- LaAgTa2O7 (P4122): r2SCAN meta-GGA total magnetic moment per atom 0.00 μ_B/atom
- LiAgCdSiO4 (I-4): r2SCAN+rVV10 total magnetic moment per atom 0.00 μ_B/atom
- AcAl3Te6 (P4/ncc): r2SCAN+rVV10 total magnetic moment per atom 0.00 μ_B/atom
- Pd3Te2 (R32): r2SCAN meta-GGA total magnetic moment per atom 0.00 μ_B/atom